Computed values

compound	symmetry	measured	functional	result
ZnFeSn₂O₆	P1, No. 1	-	r2SCAN+U	average electron effective mass 0.26 m₀
PbTi2O6	C2/m	-	GW (G0W0 from r2SCAN)	calculated lowest direct bandgap 2.42 eV; renormalisation factor Z at the valence-band maximum 0.72; Z factor at the conduction band edge 0.77; calculated Eg^SOC 2.26 eV; calculated smallest direct gap including spin–orbit coupling (SOC) 2.44 eV
Ba₃Pd₂Bi₄	C2/m, No. 12	-	r2SCAN+rVV10	PDOS(EF) of barium 5d orbitals per eV per atom of Ba 0.12; PDOS(EF) of palladium 4d orbitals per eV per atom of Pd 0.13; PDOS(EF) of bismuth 6s orbitals per eV per atom of Bi 0.010; PDOS(EF) of bismuth 6p orbitals per eV per atom of Bi 0.24
Sc₆ZrIn₅	Immm, No. 71	-	DFT (r2SCAN)	average atomic basin volume of scandium from Bader analysis 13.9 Å^3; average atomic basin volume of zirconium from Bader analysis 26.7 Å^3; average atomic basin volume of indium from Bader analysis 32.4 Å^3
hedyphane (Ca₂Pb₃(AsO₄)₃Cl)	-	refractive index 2.03 (hedyphane, single crystal, at 589 nm, in the basal plane, natural Sr-bearing sample), refractive index 2.01 (hedyphane, single crystal, at 589 nm, along c, natural Sr-bearing sample)	r2SCAN shifted to the HSE06 gap+SOC	ordinary refractive index at 589 nm 2.03; refractive index at 589 nm for light polarized along c 2.06
Sr₂PtGa₃Al₄	P4̄m2, No. 115	-	DFT (r2SCAN)	Pt 5d orbital occupancy per atom 9.1; band center ε_5d − EF of occupied Pt states -3.56 eV; Ga 4s orbital occupancy per atom 1.1; band center ε_4s − EF of occupied Ga states -6.78 eV; Ga 4p orbital occupancy per atom 2.6; band center ε_4p − EF of occupied Ga states -2.94 eV
Fr₂PtP₂	Cmcm, No. 63	-	DFT (r2SCAN)	r2SCAN Eg w/o SOC 0.97 eV
WRu5Si4	P4/mmm	-	hybrid DFT (HSE06)	calculated band gap 0.00 eV
Sr₂Pd₄As₃P	P4̄m2, No. 115	-	DFT (r2SCAN)	Vzz at the Sr nucleus -0.31 ×10²¹ V/m²; asymmetry parameter η of the Sr EFG tensor 0.26; magnitude of e²qQ/h at the Sr site 2.26 MHz; maximum strontium nuclear quadrupole resonance (NQR) frequency 0.374 MHz; Vzz at the P nucleus -4.67 ×10²¹ V/m²; asymmetry parameter η of the P EFG tensor 0.00
Y3AuIn3Ge2	P-62m	-	DFT (r2SCAN)	ε2^inter(3 eV) 16; ε2^inter(5 eV) 6.0
Mn2CuAl	P4mm	-	DFT (r2SCAN)	real permittivity ε′ at 633 nm 1.8; imaginary part of the dielectric function at 633 nm 18
BaLa₂Mg₉	R3̄m, No. 166	-	DFT (r2SCAN)	mean net atomic charge of Ba from Bader analysis 1.03 e; mean net atomic charge of La from Bader analysis 0.82 e; mean net atomic charge of Mg from Bader analysis -0.30 e